Simulation summary

crystal & space group & system & functional & acceptor ionization energy (0/-) [eV] & (0/-) CTL below the CBM [eV] & (-/2-) CTL above the VBM [eV] & (-/2-) CTL below the CBM [eV] & (2-/5-) CTL above the VBM [eV] & (2-/5-) CTL below the CBM [eV] \\
\hline
wolframite-type TaScO4 & #13 & tantalum vacancy & HSE & 2.23 & 3.59 & 2.46 & 3.36 & 2.72 & 3.10 \\